Calculated properties

| Formula | Symmetry | Functional | Incompressibility [GPa] |
|---|---|---|---|
| CdCo$_{2}$O$_{24}$P$_{6}$Sb$_{2}$ | R$\bar{3}$ | PET-OMat-S (machine-learned potential) | 71 |
| Al$_{2}$Ru$_{3}$Sc | P$\bar{3}$m1 | PBE | 179 |
| Pb$_{5}$SSe$_{2}$Te$_{2}$ | R3m | PET-MAD-S 1.6 (machine-learned potential) | 45 |
| MoNb2CN2 | P-6m2 | PBE | 310 |
| Al$_{3}$AsPSb | C222$_{1}$ | PBEsol | 69 |
| GeO$_{8}$Si$_{2}$Ti | C2 | PBEsol | 9 |
| AlAs$_{2}$GaIn$_{2}$P$_{2}$ | Fmm2 | PET-MAD-S 1.6+D3(BJ) (machine-learned potential) | 68 |
| PdNi3 | Pmmm | SevenNet-0 (machine-learned potential) | 203 |